AlN(0001) with 0.75 ML NH$_{2}$ + 0.25 ML NH$_{3}$ on the surface Al atoms, reaction N-H* + MoO2Br2 → N-MoOBr2(OH)*, A = 1.00 nm² per cell; HSE06-D3(BJ)//r²SCAN+rVV10 (remark: r2SCAN+rVV10 missed its lab check on barriers; a lower path may exist; a proton moves first, over the path's highest saddle; the polar slab has an unscreened field); transition-state energy of a proton's move on adsorption (relative to the separated reactants): -0.28 eV
a-Ta$_{2}$O$_{5}$ with a surface OH coverage of 4.7 per nm², reaction O-H* + MoO2Cl2 → O-MoO2Cl* + HCl, A = 1.27 nm² per cell; ωB97M-V//r²SCAN+rVV10 (remark: r2SCAN+rVV10 missed its lab check on barriers; a higher saddle may lie on the way; a lower path may exist; a proton moves first, over the path's highest saddle; one patch of a glass that a learned potential made; the slab has a lower form); transition-state energy of a proton's move on adsorption (relative to the separated reactants): -0.88 eV